Simulation summary

As measured, Si3N4 (amorphous) has an electron mass of 0.5 m_e (film, approximate value). Calculations on α-Si3N4 (-1% biaxial strain parallel to (11-20)) with GFN1-xTB (tight binding) yield a me* of 0.86 m_e. Calculations on hexagonal ScB7N8 in #187 with LDA yield a DOS within ~0.4 eV of EF of 0.093 states/eV per atom. With GW (G₀W₀@PBE), we obtain for tetragonal TaScO4 in #115 a calculated bandgap of 3.8 eV. Calculations on orthorhombic Ni3CoHf2Si4 in #21 (-0.75% biaxial strain parallel to (100)) with SevenNet-l3i5 (machine-learned potential) yield an atomic volume of 14 A^3/atom. Calculations on tetragonal TlSe with PBE yield a VRH shear modulus G of 9.00 GPa, a Young's modulus E in the Hill approximation of 23.64 GPa, an elastic stiffness coefficient c11 of 31.55 GPa, an elastic stiffness coefficient c12 of 14.65 GPa and an elastic stiffness coefficient c13 of 11.18 GPa. Calculations on cubic CoMo2 in #225 (under 6 GPa pressure) with EAM (force field) yield an atomic volume of 17 A^3/atom. Calculations on trigonal AlIn2As3 in #156 with PBE yield a mass density of 4.869 g/cm3, a mean nearest-neighbour distance of 2.572 angstrom, a lattice constant a of 4.260 angstrom, a lattice parameter c of 10.45 angstrom and an average As-site bond length (4 nearest neighbors) of 2.611 angstrom. Calculations on cubic SrTiO3 in Pm-3m (+1% uniaxial strain along [111]) with PBEsol (remark: doubtful) yield a lowest zone-center optical phonon frequency (negative if imaginary) of -104.0 1/cm. Calculations on rhombohedral ordered In0.5Ga1.5O3 in #146 (+2.4% biaxial strain parallel to (0001), zero out-of-plane strain) with PBEsol yield a mean nearest-neighbour distance of 1.988 angstrom, a shortest Ga–X distance (X in the first shell) of 1.960 angstrom and a maximum first-shell Ga–neighbour separation r_max of 2.147 angstrom. Calculations on hexagonal CoWGe in #189 (in the ferromagnetic phase) with PBE yield a formation energy from the elements of 0.1 eV/atom. Calculations on FeGa2P3O12 in C2 with PBE+U yield a largest local magnetic moment (spin contribution) of 4.300 μB. Calculations on CdHgSe2 in P3m1 with PET-MAD-S 1.6 (machine-learned potential) yield a formation energy from the elements of -0.5 eV/atom.